| Crystal | System | Method | Remark | Solute binding energy at the most stable site relative to a substitutional site in bulk Cu, negative if bound [eV] |
|---|---|---|---|---|
| W at the Σ3 (112)[1-10] symmetric tilt grain boundary in fcc Cu | one solute atom per 0.63 nm² | RPBE | the same calculation in r2SCAN missed its lab check | -0.15 |